Calculated properties

* Sn4Se3Te [R-3m], on the lattice of Pb4Se3Te: HISS theoretical smallest direct gap 0.194 eV
* GaB3As2PSb [Cm]: DFT-PBEsol elastic Debye temperature 516.1 K
* La3NOS2 [No. 12]: DFT (LDA) (remark: doubtful: it includes the strain energy of another functional's geometry) formation energy -2.53 eV/atom
* BaPdGeSi2 [No. 107]: SevenNet-l3i5 (machine-learned potential) formation energy -0.53 eV/atom
* Na2RhO2F [No. 164]: PBEsol+DMFT largest lasting moment of a d shell in the paramagnet 0.020 μB, largest instantaneous moment of a d shell 0.997 μB
* PbCdSn2Sb4 [No. 82]: rev-vdW-DF2 theoretical band gap 0.00 eV
* SrNi2Al [No. 166]: DFT-PBEsol lowest optical phonon at the zone centre (negative if imaginary) 79.62 cm⁻¹, resistivity from phonons at 300 K (in the basal plane) 8.699 μΩ cm, resistivity from phonons at 300 K (along c) 61.05 μΩ cm, electron-phonon coupling constant λ 0.241, electrons' mean free path at 300 K 10.39 nm
* KSnAlF6 [No. 1]: DFT-PBEsol bulk modulus 21 GPa
* ordered PtSe1.5Te0.5 [No. 156], +2% uniaxial deformation along [1-100], cell otherwise fixed: optB88-vdW density of states within about 0.2 eV of the Fermi level 0.299 states/eV per atom, energy relative to the unstrained cell 4.168 meV/atom, uniaxial stress, positive in tension 2.841 GPa
* LiYTe2 [R-3m]: DFT-PBEsol static dielectric constant 19.9
* CaAu2Sn2 [No. 139]: PBEsol+D3(BJ) (remark: without LO-TO splitting) highest zone-center phonon 213 cm-1
* Th2N2Se [No. 164]: LDA+SOC volume 19.3 Å³/atom
* V4Ga2CN [No. 164]: PET-MAD-S 1.6 (machine-learned potential) shear modulus (Hill average) 107.1 GPa, Young's modulus (Hill average) 263.2 GPa, elastic constant C11 260.0 GPa, elastic constant C12 37.55 GPa, elastic constant C13 159.5 GPa, elastic constant C33 344.4 GPa
* NbWAu2 [No. 47]: DFT (r2SCAN) density of states within about 0.2 eV of the Fermi level 0.801 states/eV per atom, mean Fermi velocity 4.710 10⁵ m/s, Drude plasma energy (mean over directions) 6.297 eV, resistivity times mean free path, ρλ (mean over directions) 7.572 10⁻¹⁶ Ω m²
* ZrAu3 [No. 139]: DFT (r2SCAN) density of states within about 0.2 eV of the Fermi level 0.531 states/eV per atom, mean Fermi velocity 5.602 10⁵ m/s, Drude plasma energy (mean over directions) 5.278 eV, Drude plasma energy (in the basal plane) 5.624 eV, Drude plasma energy (along c) 4.507 eV, resistivity times mean free path, ρλ (mean over directions) 11.72 10⁻¹⁶ Ω m²
* Sr2MgCdAl8 [No. 71]: DFT-PBEsol density 3.337 g/cm³, mean distance to the nearest neighbour 2.851 Å, lattice constant a 4.662 Å, lattice constant b 8.004 Å, lattice constant c 14.08 Å, mean distance from Mg to its 12 nearest neighbours 3.043 Å
* ordered KSe0.5S0.5 [No. 186]: DFT-PBEsol (remark: doubtful) static dielectric constant 7.0
* W2CSi [No. 25]: hybrid DFT (HSE06) (remark: without LO-TO splitting) highest zone-center phonon 677 cm-1
* Au2HPS4 [P1], +1% biaxial strain in the (001) plane: DFT (r2SCAN) (remark: without LO-TO splitting) highest zone-center phonon 2608 cm-1
* In2Al2PAs3 [No. 160]: DFT-PBEsol lowest optical phonon at the zone centre (negative if imaginary) 41.80 cm⁻¹
* VGe2 (vanadium digermanide) [No. 139], sheared by +5.4% between the [001] and [110] axes: hybrid DFT (HSE06) (remark: without LO-TO splitting) highest zone-center phonon 272 cm-1
* Ag3AlGa2O6 [C2/m], on the lattice of Na3AlGa2O6: DFT (r2SCAN) theoretical smallest direct gap 1.323 eV
* TiFe4Pd [F-43m]: MACE-MPA-0 (machine-learned potential) longitudinal speed of sound in a polycrystal 5.846 km/s, transverse speed of sound in a polycrystal 3.232 km/s, elastic Debye temperature 454.6 K
* PdSb2 (palladium diantimonide) [No. 58], -2.4% uniaxial deformation along [010]: hybrid DFT (HSE06) lowest optical phonon at the zone centre (negative if imaginary) 70.97 cm⁻¹